DFT results

| Compound | System | Method | Remark | Average ECN of Be | Mean Be bond distance [Å] | Average Bader charge of Be [e] | d_min(Be–V_O) [Å] | Mean Δ(bond vector) far from dopants [Å] |
|---|---|---|---|---|---|---|---|---|
| a free-standing (001) film of 6 cation layers cut from polar orthorhombic (Pca21) Hf0.5Zr0.5O2 | polar axis c, Hf and Zr in alternate planes, 1×2 cell, with 2 × (OH⁻ added on the positive face and H⁺ added on the negative face), doped with 1 Be for Hf and 1 O vacancy per 53 Å² cell, dopants in the middle layers | r²SCAN+rVV10 | not checked against measurements; the doped film is only metastable | 3.3 | 1.609 | 1.74 | 5.64 | 0.11 |